At the HSE06 level, S on O's site in α-Al2O3 (R-3c) (net spin 0 μB at charge +2 and 1 μB at charge +1) (remark: one charge is never the lowest (negative U)) shows a charge-state transition level (+1/+2) referenced to the VBM of 1.85 eV and a charge-state transition level (+1/+2) under the CBM of 6.26 eV.

According to HSE06, the C-N pair (CO–NO) in monoclinic HfO2 (No. 14) (in its lowest form at each charge) (remark: its two charges lie on unlike sites or axes; not checked against measurements) has a charge-state transition level (+1/+2) referenced to the VBM of 3.21 eV, a pressure coefficient of the (+2/+1) transition level relative to the valence band maximum of -8 meV/GPa and a rate of change with pressure of EC − ET for the (+2/+1) level of 8 meV/GPa.

According to HSE06, Ta_Hf in free-standing monolayer 1T-HfSe2 (remark: depends on the cell's size; such values missed their lab check) has a charge-state transition level (-2/-1) referenced to the VBM of 1.65 eV, a charge-state transition level (-2/-1) under the CBM of -0.29 eV and a vacuum-aligned ε(-1/-2) of -4.49 eV.

At the DD-PBE0 on r2SCAN geometries level, an Sn atom inserted into amorphous AlN (mean over cells' lowest sites) (remark: not checked against measurements; a learned potential made the glass; a charge between them is left out, as it didn't stay on the guest) shows a charge-state transition level (+2/+4) referenced to the VBM of 1.20 eV.

At the PBEsol on r2SCAN geometries level, an Mo atom inserted into amorphous AlN (mean over cells' lowest sites) (remark: not checked against measurements; a learned potential made the glass; charge or spin leaves the guest in some cells) shows a charge-state transition level (0/+1) referenced to the VBM of 1.45 eV.

According to r2SCAN, interstitial Fe in beta-Si3N4 (P63/m) (net spin 4 μB at charge +2 and 3 μB at charge +1) (remark: this method missed its lab check) has a charge-state transition level (+1/+2) referenced to the VBM of 0.65 eV and a charge-state transition level (+1/+2) under the CBM of 4.34 eV.

According to HSE06, a Rh atom occupying an In lattice site (RhIn) in rhombohedral ZnInGaO4 (No. 160) (remark: less sure for a partly filled d or f shell; the host's gap may be too narrow) has a charge-state transition level (0/+1) referenced to the VBM of 1.14 eV and a charge-state transition level (0/+1) under the CBM of 1.89 eV.

At the DD-RSH-CAM level, a K atom occupying a Ga lattice site (KGa) in beta-Ga2O3 (on the 4i site with 6 O neighbours at a mean 2.00 Å) (remark: the host's gap may be too wide) shows a charge-state transition level (-1/0) referenced to the VBM of 1.61 eV and a charge-state transition level (-1/0) under the CBM of 4.13 eV.

At the dielectric-dependent range-separated hybrid r2SCAN level, Na adsorbed on free-standing monolayer 1T-SnS2 (remark: depends on the cell's size; such values missed their lab check) shows a charge-state transition level (-1/0) referenced to the VBM of 3.23 eV, a charge-state transition level (-1/0) under the CBM of 0.36 eV and a vacuum-aligned ε(0/-1) of -4.80 eV.

According to DD-RSH-CAM, an As atom occupying a Mg lattice site (AsMg) in cubic MgO (No. 225) (remark: the host's gap may be too wide) has a charge-state transition level (+1/+3) referenced to the VBM of 4.31 eV, a charge-state transition level (+1/+3) under the CBM of 4.21 eV, a charge-state transition level (0/+1) referenced to the VBM of 6.57 eV and a charge-state transition level (0/+1) under the CBM of 1.95 eV.

According to HISS, a native Si interstitial (Si_i) in zinc blende SiGe (No. 216) (an ordered alloy, net spin 1 μB at charge +1 and 0 μB at charge 0) (remark: one charge is never the lowest (negative U); this method missed its lab check) has a charge-state transition level (0/+1) referenced to the VBM of 0.31 eV and a charge-state transition level (0/+1) under the CBM of 1.04 eV.

At the HSE06 level, interstitial H in InAl7N8 (Cm) (an ordered alloy) (remark: a lower state may be missing; the host's gap may be too narrow) shows a charge-state transition level (-1/+1) referenced to the VBM of 3.20 eV and a charge-state transition level (-1/+1) under the CBM of 1.35 eV.

According to HSE06, Y on La's site in hexagonal La2O3 (P-3m1) (net spin 1 μB at charge +1 and 0 μB at charge 0) (remark: the host itself traps this carrier about as well) has a charge-state transition level (0/+1) referenced to the VBM of 0.46 eV and a charge-state transition level (0/+1) under the CBM of 4.77 eV.

At the HSE06 level, Cl on Se's site in free-standing monolayer WSe2 (2H) under 2% biaxial tension (remark: depends on the cell's size; such values missed their lab check) shows a charge-state transition level (0/+1) referenced to the VBM of 1.26 eV, a charge-state transition level (0/+1) under the CBM of 0.53 eV and a vacuum-aligned ε(+1/0) of -4.30 eV.

At the DD-RSH-CAM level, interstitial Al (Al_i) in monoclinic B4C (No. 8) (remark: a lower state may be missing; this method missed its lab check) shows a charge-state transition level (+1/+3) referenced to the VBM of 1.74 eV, a charge-state transition level (+1/+3) under the CBM of 2.27 eV, a charge-state transition level (-1/+1) referenced to the VBM of 2.65 eV, a charge-state transition level (-1/+1) under the CBM of 1.37 eV, a charge-state transition level (-2/-1) referenced to the VBM of 3.43 eV and a charge-state transition level (-2/-1) under the CBM of 0.59 eV.

According to rev-vdW-DF2, P_Se in free-standing monolayer 1T-ZrSe2 (remark: depends on the cell's size; one charge is never the lowest in HSE06 (negative U); such values missed their lab check) has a charge-state transition level (0/+1) referenced to the VBM of -0.46 eV, a charge-state transition level (0/+1) under the CBM of 0.92 eV and a vacuum-aligned ε(+1/0) of -6.22 eV.